First-principles data

DD-PBE0 on HSE06 geometries run on wurtzite GaN (space group P63mc), Mn on Ga's site next to a vacancy of Ga, charge +1, spin 2, about C1 symmetry, nucleus: Ga with 4 N at 1.93 to 1.94 Å, 4.53 Å from the atom with the most spin (remark: a state with opposed spins is lower; the ground state is unsure; the isotropic part lacks core polarization) finished: Fermi contact term for ⁶⁹Ga = -24.3 MHz, anisotropic part (A∥ − a_iso)/2 of the ⁶⁹Ga hyperfine interaction = -0.34 MHz
r2SCAN on HSE06 geometries run on beta-Ga2O3, pair made of a lithium dopant on a gallium site and a lithium dopant on a gallium site, charge -1, spin 1/2, on the Ga site with 4 O at a mean 1.84 Å and the Ga site with 4 O at a mean 1.84 Å, about C2 symmetry, nucleus: Ga with 6 O at 1.92 to 2.11 Å, 4.46 Å from the atom with the most spin, mean of 2 alike (remark: the isotropic part lacks core polarization; in a test radical the isotropic part was over 25% off the all-electron value) finished: Fermi contact term for ⁶⁹Ga = -2.07 MHz, anisotropic part (A∥ − a_iso)/2 of the ⁶⁹Ga hyperfine interaction = 0.15 MHz
r2SCAN on HSE06 geometries run on zinc-blende GaP (space group F-43m), phosphorus antisite on the gallium site, charge +1, spin 1/2, about C3v symmetry, nucleus: Ga with 4 P at 2.36 to 2.37 Å, 9.86 Å from the atom with the most spin, mean of 3 alike (remark: the isotropic part lacks core polarization; in a test radical the isotropic part was over 25% off the all-electron value) finished: Fermi contact term for ⁶⁹Ga = 18.6 MHz, anisotropic part (A∥ − a_iso)/2 of the ⁶⁹Ga hyperfine interaction = 0.83 MHz
PBEsol on HSE06 geometries run on cubic GaAs, pair made of a magnesium dopant on a gallium site and an interstitial hydrogen atom, charge -1, spin 1/2, about Cs symmetry, nucleus: Ga with 4 As at 2.46 to 2.57 Å, 4.21 Å from the atom with the most spin (remark: this charge is never the stable one; not fully relaxed; the isotropic part lacks core polarization) finished: Fermi contact term for ⁶⁹Ga = 1103 MHz, anisotropic part (A∥ − a_iso)/2 of the ⁶⁹Ga hyperfine interaction = 30.3 MHz